Simulation summary

[RPBE ΔSCF on r²SCAN+rVV10 geometries] bare Co(0001), surface Co atom (bonded to 9 Co, and to 2 Si of the adsorbate; 0.1 Å above the adsorbate-free surface's top heavy atom) beside intact adsorbed Si2H6, coverage 1.19 per nm² (remark: its lab check passed, but had no case like this; partly dissociated, with a bond stretched by over 18%; its calibration, in a metal, may not carry over; at best metastable, as a reacted form is lower; about the mean of a spin-split line): EB(Co 2p3/2) (EF = 0, calibrated to one experimental line) = 778.36 eV